Computed values

Crystal	Space group	Case	Method	Remark	net spin magnetization summed over all Mn sites [electrons]	net spin magnetization summed over all O sites [electrons]	net spin magnetization summed over all Sr sites [electrons]	net spin magnetization summed over all Ti sites [electrons]
tetragonal SrTiO<sub>3</sub>	I4/mcm, No. 140	Mn on the Ti site (Mn<sub>Ti</sub>), q = -2, S = 5/2, approximately C<sub>i</sub> symmetry	DD-PBE0 on HSE06 geometries	some of the distortion may be the host's own	4.45	0.29	0.00	0.26